At the transition-state theory on optB88-vdW//r²SCAN+rVV10 (no better than guessing on published processes) level, the initial uptake of bis(ethylbenzene)molybdenum after the inhibitor butanal (100 Pa; a full layer wherever it stays) on bare Mo(110) surface relative to amorphous SiO2 with 4.1 OH nm⁻² (under 10 Pa of precursor) (remark: r2SCAN+rVV10 missed its lab check on sticking probabilities; first steps on ideal surfaces, not a film's selectivity; one patch of a glass that a learned potential made; the limits are for a further step that takes 1 s or no time; the slab has a lower form; this approach missed its lab check on selectivity; uptake on Mo(110) may be too high; uptake on SiO2 is rough) shows a lower bound on the uptake rate on Mo(110) relative to that on SiO2 at 150 °C, as log10 of -30.9, a lower bound on the uptake rate on Mo(110) relative to that on SiO2 at 250 °C, as log10 of -24.2, a lower bound on the uptake rate on Mo(110) relative to that on SiO2 at 350 °C, as log10 of -20.3, an upper limit of the common logarithm of the uptake rate on Mo(110) divided by that on SiO2, 150 °C of -27.7, an upper limit of the common logarithm of the uptake rate on Mo(110) divided by that on SiO2, 250 °C of -19.9 and an upper limit of the common logarithm of the uptake rate on Mo(110) divided by that on SiO2, 350 °C of -14.5.